Computed values

Within WC, theta-CuGa₂ [P4/mmm] is found to have an electronic DOS in a window of about ±0.4 eV centered on the Fermi energy of 0.260 states/eV per atom. Within r2SCAN, a neutral fluorine vacancy defect (site 1 of 3) in AgCu₄F₈ [C2/m] (supercell size: 26 atoms) (remark: doubtful: the average over energy may be far from the value at the Fermi level itself, and can even change the other way) is found to have an electronic DOS in a window of about ±0.4 eV centered on the Fermi energy of 0.328 states/eV per atom and a spin polarization P close to the Fermi level of -81.02 %. Within AM05, YPd6Sb [P4/mmm] is found to have an electronic DOS in a window of about ±0.4 eV centered on the Fermi energy of 0.451 states/eV per atom. Within r2SCAN, an indium-for-germanium substitution in MgLu₂Ge₂ [P4/mbm] (sublattice concentration 1/12) is found to have an electronic DOS in a window of about ±0.4 eV centered on the Fermi energy of 0.298 states/eV per atom.